First-principles data

## NbPt$_{12}$Al$_3$ [P4/mmm], Si dopant on an Al site (site 2 of 2), substitution level 1/6
r²SCAN results
lattice constant a: 3.917 Å
lattice constant c: 15.66 Å
mean distance from the doped site to its 12 nearest neighbours: 2.782 Å
change in volume per atom: 0.325 %

## ZnRu$_7$Si$_8$ [Cmmm], pair in the middle configuration
r2SCAN+D3(BJ) results
density of states within about 0.4 eV of the Fermi level: 0.219 states/eV per atom
interaction energy of the pair (negative for attraction): -0.133 eV